Relaxed structures from a DFT study of Sc on Si's site at the C core of the Lomer edge dislocation in SiC (F-43m)

They can include metastable forms and reference structures, such as a clean host or a free molecule. Learned potentials proposed many of the starting structures, and made any amorphous part.

The defect in the dipole's cell (C280ScSi279, charge -1), relaxed in r2SCAN:
560
Lattice="15.3561 -15.482 -1.5404 15.3562 15.482 1.5401 0 0 12.3218" pbc="T T T"
Si 15.314 -13.821 0.001
C 13.922 -12.652 0.001
C 16.972 -12.726 0
Si 15.752 -9.396 0
Si 18.83 -9.443 0
Si 12.744 -9.315 0
Si 9.753 -9.198 0.002
C 20.434 -8.354 0
C 14.286 -8.26 0.002
C 17.319 -8.304 0.001
C 8.187 -8.202 0
C 11.292 -8.182 0.02
Si 6.648 -5.166 -0.001
Si 9.726 -5.166 -0.001
Si 12.738 -5.071 0.001
Si 15.734 -4.988 0
Si 18.822 -4.949 0
Si 21.967 -4.88 0
Si 25.12 -4.88 0
C 8.187 -4.177 0
C 5.177 -4.059 0
C 11.197 -4.059 0
C 14.167 -3.904 0
C 17.217 -3.86 0
C 20.34 -3.794 0
C 26.747 -3.794 0
C 23.544 -3.696 0
Si 7.038 -1.04 0
Si 9.337 -1.041 0
Si 4.176 -0.679 0
Si 12.198 -0.679 0
Si 1.123 -0.583 0
Si 15.252 -0.583 0
Si 18.358 -0.514 0
Si 28.729 -0.514 0
Si 21.556 -0.349 0
Si 25.531 -0.349 0
C 15.067 -14.907 1.541
Si 14.071 -11.563 1.54
Si 17.122 -11.632 1.54
C 18.761 -10.562 1.54
C 15.666 -10.489 1.54
C 12.679 -10.372 1.541
Si 8.187 -7.187 1.537
Si 11.283 -7.173 1.548
Si 14.29 -7.193 1.541
Si 17.326 -7.193 1.54
Si 20.436 -7.205 1.54
Si 23.543 -7.209 1.54
C 6.64 -6.173 1.542
C 9.735 -6.173 1.542
C 12.788 -6.105 1.547
C 15.792 -6.08 1.541
C 18.869 -6.076 1.54
C 21.989 -6.038 1.54
Si 8.187 -3.175 1.539
Si 5.25 -3.017 1.54
Si 11.125 -3.017 1.54
Si 14.043 -2.82 1.54
Si 17.098 -2.758 1.54
Si 20.259 -2.666 1.538
Si 26.828 -2.666 1.538
Si 23.544 -2.536 1.539
C 6.771 -2.048 1.54
C 9.604 -2.048 1.54
C 3.929 -1.758 1.54
C 12.446 -1.758 1.54
C 15.466 -1.669 1.54
C 18.56 -1.613 1.54
C 28.527 -1.612 1.54
C 21.772 -1.482 1.538
C 25.315 -1.482 1.538
Si 6.234 1.434 1.54
Si 10.141 1.433 1.54
Si 3.048 1.596 1.541
Si 13.327 1.596 1.541
Si 16.417 1.661 1.541
Si 19.44 1.761 1.542
Si 27.647 1.761 1.541
C 8.187 2.408 1.54
C 4.781 2.654 1.54
C 11.593 2.654 1.54
C 14.758 2.756 1.541
C 17.808 2.829 1.541
C 20.695 3.05 1.544
C 26.392 3.05 1.544
Si 6.623 5.944 1.54
Si 9.752 5.944 1.54
Si 12.9 6.039 1.54
Si 15.979 6.086 1.54
Si 18.987 6.167 1.54
Si 21.978 6.284 1.542
C 8.187 7.109 1.541
C 11.297 7.127 1.541
C 14.412 7.178 1.541
C 17.445 7.222 1.542
Si 18.993 10.412 1.541
Si 12.909 10.533 1.541
Si 15.997 10.494 1.541
C 14.514 11.622 1.541
C 17.564 11.578 1.541
Si 22.253 2.077 1.581
Si 24.834 2.077 1.58
C 20.439 7.3 1.56
C 23.544 3.243 1.746
Si 15.309 -13.82 3.081
C 13.914 -12.652 3.081
C 16.968 -12.725 3.081
Si 15.746 -9.397 3.08
Si 18.827 -9.444 3.08
Si 12.736 -9.317 3.08
Si 9.734 -9.197 3.084
C 20.432 -8.355 3.08
C 14.278 -8.263 3.081
C 17.314 -8.305 3.08
C 8.187 -8.187 3.083
C 11.277 -8.196 3.085
Si 6.649 -5.16 3.08
Si 9.726 -5.16 3.08
Si 12.74 -5.064 3.083
Si 15.733 -4.987 3.081
Si 18.821 -4.95 3.08
Si 21.966 -4.881 3.08
Si 25.121 -4.881 3.08
C 8.187 -4.173 3.081
C 5.176 -4.055 3.081
C 11.198 -4.056 3.081
C 14.169 -3.9 3.082
C 17.217 -3.86 3.081
C 20.339 -3.794 3.079
C 26.748 -3.794 3.079
C 23.544 -3.697 3.079
Si 7.038 -1.04 3.08
Si 9.337 -1.04 3.08
Si 4.176 -0.678 3.081
Si 12.199 -0.678 3.08
Si 1.123 -0.583 3.081
Si 15.252 -0.583 3.081
Si 18.357 -0.516 3.081
Si 28.73 -0.516 3.081
Si 21.55 -0.383 3.091
Si 25.537 -0.383 3.091
C 5.896 0.377 3.08
C 10.478 0.376 3.08
C 2.798 0.514 3.081
C 13.576 0.514 3.081
C 16.664 0.575 3.081
C 19.76 0.668 3.082
C 27.327 0.669 3.082
C 22.725 1.022 3.109
C 24.362 1.023 3.109
Si 8.187 3.576 3.081
Si 4.907 3.76 3.081
Si 11.468 3.76 3.081
Si 14.609 3.849 3.08
Si 17.66 3.919 3.08
Si 20.615 4.104 3.081
Si 26.472 4.104 3.081
Si 23.543 4.3 3.134
C 6.596 4.782 3.081
C 9.778 4.781 3.081
C 12.969 4.92 3.081
C 16.065 4.993 3.081
C 19.052 5.11 3.082
C 22.007 5.283 3.093
C 25.08 5.283 3.092
Si 11.295 8.277 3.081
Si 14.404 8.289 3.081
Si 17.441 8.289 3.082
Si 20.448 8.309 3.088
C 9.742 9.444 3.08
C 12.862 9.405 3.081
C 15.939 9.402 3.082
C 18.943 9.377 3.087
Si 14.632 12.724 3.08
Si 17.688 12.662 3.081
C 16.265 13.813 3.081
C 15.065 -14.906 4.621
Si 14.069 -11.564 4.621
Si 17.12 -11.632 4.621
C 18.759 -10.562 4.621
C 15.663 -10.49 4.621
C 12.675 -10.374 4.621
Si 8.187 -7.178 4.621
Si 11.276 -7.178 4.621
Si 14.287 -7.194 4.621
Si 17.324 -7.194 4.62
Si 20.434 -7.206 4.62
Si 23.543 -7.21 4.62
C 6.639 -6.17 4.621
C 9.736 -6.17 4.621
C 12.783 -6.11 4.621
C 15.789 -6.081 4.621
C 18.867 -6.078 4.62
C 21.988 -6.04 4.62
Si 8.187 -3.173 4.621
Si 5.25 -3.015 4.621
Si 11.124 -3.015 4.621
Si 14.044 -2.818 4.621
Si 17.098 -2.759 4.621
Si 20.255 -2.676 4.624
Si 26.832 -2.676 4.624
Si 23.544 -2.546 4.623
C 6.771 -2.046 4.621
C 9.604 -2.046 4.621
C 3.928 -1.757 4.621
C 12.446 -1.757 4.621
C 15.467 -1.668 4.621
C 18.56 -1.615 4.622
C 28.527 -1.615 4.621
C 21.766 -1.501 4.627
C 25.321 -1.501 4.627
Si 6.232 1.434 4.621
Si 10.142 1.433 4.621
Si 3.045 1.597 4.621
Si 13.33 1.597 4.621
Si 16.421 1.662 4.621
Si 19.444 1.757 4.621
Si 27.643 1.757 4.62
Si 22.261 2.08 4.626
Si 24.826 2.079 4.626
C 8.187 2.408 4.621
C 4.779 2.655 4.621
C 11.595 2.654 4.621
C 14.763 2.757 4.621
C 17.817 2.829 4.621
C 20.705 3.045 4.621
C 26.382 3.046 4.621
Si 6.622 5.944 4.621
Si 9.753 5.944 4.621
Si 12.904 6.038 4.621
Si 15.985 6.085 4.621
Si 18.995 6.165 4.621
Si 21.997 6.285 4.624
C 8.187 7.108 4.621
C 11.298 7.127 4.621
C 14.417 7.176 4.621
C 17.453 7.219 4.621
C 20.454 7.286 4.625
Si 18.991 10.418 4.623
Si 12.909 10.532 4.62
Si 15.997 10.495 4.621
C 14.514 11.622 4.621
C 17.562 11.582 4.623
C 23.544 3.322 4.655
Si 15.309 -13.82 6.161
C 13.914 -12.652 6.161
C 16.968 -12.725 6.161
Si 15.746 -9.397 6.161
Si 18.827 -9.443 6.161
Si 12.736 -9.317 6.161
Si 9.734 -9.197 6.158
C 20.432 -8.355 6.161
C 14.278 -8.263 6.16
C 17.314 -8.305 6.161
C 8.187 -8.187 6.158
C 11.277 -8.196 6.157
Si 6.649 -5.16 6.162
Si 9.725 -5.16 6.162
Si 12.739 -5.065 6.159
Si 15.733 -4.988 6.161
Si 18.819 -4.954 6.161
Si 21.965 -4.885 6.161
Si 25.122 -4.885 6.161
C 8.187 -4.173 6.161
C 5.177 -4.056 6.161
C 11.198 -4.056 6.161
C 14.168 -3.9 6.159
C 17.216 -3.862 6.161
C 20.335 -3.803 6.161
C 26.752 -3.803 6.161
C 23.544 -3.704 6.161
Si 7.037 -1.039 6.162
Si 9.338 -1.04 6.162
Si 4.175 -0.678 6.162
Si 12.199 -0.678 6.161
Si 1.122 -0.582 6.162
Si 15.253 -0.582 6.161
Si 18.358 -0.517 6.161
Si 28.729 -0.517 6.161
Si 21.552 -0.374 6.161
Si 25.536 -0.374 6.161
C 5.896 0.377 6.162
C 10.479 0.376 6.162
C 2.797 0.515 6.162
C 13.577 0.515 6.161
C 16.666 0.576 6.161
C 19.762 0.669 6.161
C 27.325 0.669 6.161
C 22.725 1.055 6.161
C 24.362 1.054 6.161
Si 8.187 3.576 6.161
Si 4.906 3.76 6.161
Si 11.469 3.76 6.161
Si 14.611 3.849 6.161
Si 17.662 3.918 6.161
Si 20.616 4.1 6.161
Si 26.471 4.1 6.161
Si 23.543 4.294 6.161
C 6.596 4.782 6.161
C 9.778 4.782 6.161
C 12.971 4.92 6.161
C 16.068 4.992 6.161
C 19.055 5.108 6.161
C 22.011 5.279 6.161
C 25.076 5.28 6.161
Si 11.296 8.276 6.161
Si 14.406 8.288 6.16
Si 17.444 8.288 6.161
Si 20.455 8.304 6.161
C 9.743 9.442 6.16
C 12.864 9.404 6.16
C 15.941 9.401 6.161
C 18.948 9.372 6.161
Si 14.633 12.723 6.161
Si 17.687 12.664 6.161
C 16.264 13.814 6.162
C 15.067 -14.907 7.701
Si 14.071 -11.563 7.702
Si 17.122 -11.632 7.702
C 18.761 -10.561 7.701
C 15.666 -10.489 7.701
C 12.679 -10.372 7.7
Si 8.187 -7.187 7.704
Si 11.283 -7.173 7.694
Si 14.29 -7.193 7.7
Si 17.326 -7.193 7.702
Si 20.435 -7.205 7.702
Si 23.543 -7.21 7.702
C 6.64 -6.173 7.7
C 9.735 -6.173 7.7
C 12.788 -6.105 7.695
C 15.791 -6.08 7.7
C 18.868 -6.078 7.702
C 21.988 -6.039 7.702
Si 8.187 -3.175 7.703
Si 5.25 -3.017 7.702
Si 11.125 -3.018 7.702
Si 14.043 -2.821 7.701
Si 17.097 -2.76 7.701
Si 20.255 -2.676 7.698
Si 26.833 -2.676 7.698
Si 23.544 -2.546 7.699
C 6.771 -2.048 7.702
C 9.604 -2.048 7.702
C 3.929 -1.758 7.702
C 12.446 -1.758 7.702
C 15.466 -1.67 7.701
C 18.559 -1.616 7.701
C 28.528 -1.616 7.701
C 21.766 -1.501 7.695
C 25.321 -1.501 7.695
Si 6.232 1.434 7.702
Si 10.142 1.434 7.702
Si 3.045 1.597 7.702
Si 13.33 1.597 7.702
Si 16.421 1.662 7.702
Si 19.444 1.757 7.702
Si 27.643 1.757 7.701
Si 22.261 2.079 7.696
Si 24.826 2.079 7.696
C 8.187 2.409 7.701
C 4.779 2.655 7.702
C 11.595 2.655 7.702
C 14.763 2.757 7.702
C 17.817 2.829 7.702
C 20.705 3.045 7.701
C 26.382 3.046 7.701
C 23.544 3.322 7.666
Si 6.622 5.944 7.701
Si 9.753 5.944 7.701
Si 12.904 6.038 7.701
Si 15.985 6.085 7.702
Si 18.995 6.165 7.702
Si 21.997 6.285 7.698
C 8.187 7.109 7.701
C 11.299 7.127 7.701
C 14.416 7.177 7.701
C 17.453 7.22 7.701
C 20.454 7.286 7.697
Si 18.991 10.417 7.699
Si 12.912 10.528 7.701
Si 15.998 10.494 7.701
C 14.515 11.621 7.701
C 17.562 11.582 7.7
Si 15.314 -13.821 9.241
C 13.922 -12.652 9.241
C 16.972 -12.725 9.241
Si 15.752 -9.396 9.242
Si 18.83 -9.443 9.242
Si 12.744 -9.315 9.242
Si 9.753 -9.198 9.24
C 20.434 -8.355 9.242
C 14.286 -8.26 9.24
C 17.318 -8.304 9.241
C 8.187 -8.202 9.242
C 11.292 -8.182 9.222
Si 6.648 -5.166 9.243
Si 9.726 -5.166 9.243
Si 12.738 -5.071 9.241
Si 15.733 -4.988 9.242
Si 18.822 -4.95 9.242
Si 21.966 -4.881 9.242
Si 25.121 -4.881 9.242
C 8.187 -4.178 9.242
C 5.177 -4.059 9.242
C 11.197 -4.059 9.242
C 14.167 -3.904 9.241
C 17.217 -3.861 9.242
C 20.339 -3.794 9.243
C 26.748 -3.794 9.243
C 23.544 -3.697 9.243
Si 7.037 -1.04 9.242
Si 9.337 -1.041 9.242
Si 4.176 -0.679 9.242
Si 12.199 -0.679 9.242
Si 1.123 -0.583 9.241
Si 15.252 -0.583 9.241
Si 18.357 -0.517 9.241
Si 28.73 -0.517 9.241
Si 21.55 -0.384 9.231
Si 25.537 -0.384 9.231
C 5.897 0.376 9.242
C 10.478 0.376 9.242
C 2.799 0.514 9.242
C 13.576 0.514 9.241
C 16.663 0.575 9.241
C 19.76 0.668 9.24
C 27.327 0.668 9.24
C 22.725 1.022 9.213
C 24.362 1.022 9.213
Si 8.187 3.576 9.242
Si 4.907 3.76 9.242
Si 11.468 3.76 9.242
Si 14.609 3.85 9.242
Si 17.66 3.919 9.242
Si 20.615 4.104 9.241
Si 26.472 4.104 9.241
Si 23.544 4.3 9.188
C 6.596 4.782 9.242
C 9.778 4.782 9.242
C 12.97 4.92 9.242
C 16.065 4.993 9.242
C 19.052 5.11 9.241
C 22.007 5.283 9.23
C 25.08 5.283 9.229
Si 11.296 8.276 9.242
Si 14.405 8.288 9.242
Si 17.441 8.289 9.241
Si 20.448 8.308 9.234
C 9.742 9.443 9.242
C 12.863 9.404 9.242
C 15.939 9.402 9.241
C 18.943 9.377 9.235
Si 14.633 12.722 9.241
Si 17.688 12.662 9.242
C 16.265 13.812 9.241
C 23.544 3.243 10.575
Si 22.253 2.076 10.741
Si 24.834 2.076 10.741
C 15.067 -14.906 10.782
Si 14.096 -11.564 10.782
Si 17.133 -11.632 10.782
C 18.768 -10.561 10.782
C 15.684 -10.488 10.782
C 12.724 -10.374 10.782
Si 8.187 -7.195 10.782
Si 11.278 -7.189 10.782
Si 14.29 -7.195 10.782
Si 17.327 -7.193 10.782
Si 20.436 -7.205 10.782
Si 23.543 -7.209 10.782
C 6.639 -6.18 10.782
C 9.735 -6.18 10.782
C 12.783 -6.114 10.782
C 15.792 -6.081 10.782
C 18.869 -6.076 10.782
C 21.989 -6.038 10.782
Si 8.187 -3.177 10.782
Si 5.25 -3.018 10.782
Si 11.125 -3.019 10.782
Si 14.043 -2.821 10.782
Si 17.098 -2.758 10.782
Si 20.259 -2.666 10.784
Si 26.829 -2.666 10.784
Si 23.544 -2.536 10.783
C 6.771 -2.049 10.782
C 9.604 -2.049 10.782
C 3.929 -1.759 10.782
C 12.446 -1.759 10.782
C 15.466 -1.67 10.782
C 18.56 -1.613 10.782
C 28.527 -1.613 10.782
C 21.772 -1.482 10.784
C 25.315 -1.482 10.784
Si 6.234 1.434 10.782
Si 10.141 1.433 10.782
Si 3.048 1.596 10.782
Si 13.327 1.596 10.781
Si 16.417 1.661 10.781
Si 19.44 1.76 10.78
Si 27.647 1.761 10.78
C 8.187 2.408 10.782
C 4.781 2.655 10.782
C 11.593 2.654 10.782
C 14.758 2.756 10.782
C 17.808 2.829 10.781
C 20.695 3.05 10.778
C 26.392 3.05 10.778
Si 6.622 5.944 10.782
Si 9.752 5.944 10.782
Si 12.901 6.039 10.782
Si 15.979 6.086 10.782
Si 18.987 6.167 10.782
Si 21.978 6.284 10.78
C 8.187 7.109 10.782
C 11.297 7.127 10.782
C 14.412 7.178 10.782
C 17.445 7.222 10.78
C 20.439 7.3 10.762
Si 18.993 10.411 10.781
Si 12.909 10.532 10.783
Si 15.997 10.494 10.782
C 14.514 11.622 10.782
C 17.564 11.578 10.782
C 5.897 0.376 12.322
C 10.477 0.376 12.322
C 2.799 0.514 12.322
C 13.575 0.514 12.322
C 16.663 0.576 12.322
C 19.76 0.674 12.322
C 27.327 0.674 12.322
C 22.726 1.095 12.322
C 24.361 1.095 12.322
Si 8.187 3.576 12.322
Si 4.91 3.76 12.322
Si 11.464 3.76 12.322
Si 14.598 3.849 12.322
Si 17.635 3.918 12.322
Si 20.575 4.114 12.322
Si 26.512 4.114 12.322
Sc 23.544 4.258 12.321
C 6.598 4.782 12.322
C 9.776 4.781 12.322
C 12.963 4.92 12.322
C 16.046 4.993 12.322
C 19.006 5.108 12.322
C 21.837 5.373 12.322
C 25.25 5.373 12.322
Si 11.295 8.277 12.322
Si 14.404 8.289 12.322
Si 17.441 8.287 12.322
Si 20.453 8.292 12.322
C 9.742 9.444 12.323
C 12.862 9.406 12.323
C 15.939 9.401 12.322
C 18.947 9.368 12.322
Si 14.632 12.724 12.322
Si 17.688 12.661 12.322
C 16.265 13.812 12.322
